Computed values

compound & space group & case & functional & computed bandgap energy [eV] \\
\hline
tetragonal ZnLi$_6$O$_4$ & P4$_2$/nmc & +1.5% biaxial strain in the (001) plane, other dimensions held & HSE06@PBE & 5.13 \\
trigonal Zn$_2$CdMgO$_4$ & P3m1 & -1.5% biaxial strain in the (0001) plane & DFT (PBEsol) & 0.33 \\